Simulation summary

Task: estimate the HSE06 hybrid DFT result for In on Si's site with added H near the interface of SiO2 on Si0.75Ge0.25(001) strained to Si (3.5 Å into the Si0.75Ge0.25 from interface 1) (remark: one site in one model; not checked against measurements).
Answer: H binding energy, EF at the valence band top of Si0.75Ge0.25, reference interstitial H 8.3 Å into Si0.75Ge0.25, positive when bound 1.09 eV, binding energy (bound if positive) versus interstitial H at a depth of 8.3 Å in Si0.75Ge0.25, Fermi energy at mid-gap of Si0.75Ge0.25 1.09 eV and Eb (positive = bound) vs. H_i at 8.3 Å depth in Si0.75Ge0.25, EF = E_CBM of Si0.75Ge0.25 0.17 eV